Simulation summary

Pb3Cd3S2Se4 [#99] (-0.8% biaxial strain in the (110) plane) was studied in DFT-PBE, where its energy relative to the unstrained cell equals 1.473 meV/atom and its mean in-plane stress, positive in tension equals -1.018 GPa.
ordered Hg0.5Zn0.5S0.875Se0.125 [#156] (-4.5% uniaxial strain along [0001], other dimensions held) was studied in DFT-PBE, where its energy relative to the unstrained cell equals 17.23 meV/atom and its uniaxial stress, positive in tension equals -5.230 GPa.
Within PET-MAD-S 1.6+D3(BJ) (machine-learned potential), W4S5Se3 [P3m1] (-1.5% biaxial strain in the (0001) plane, other dimensions held) is found to have an energy relative to the unstrained cell of 7.897 meV/atom and a mean in-plane stress, positive in tension of -4.541 GPa.
ordered In0.5Al0.5P [#156] (-1% biaxial strain in the (11-20) plane) was studied in DFT-PBEsol, where its energy relative to the unstrained cell equals 2.106 meV/atom and its mean in-plane stress, positive in tension equals -1.460 GPa.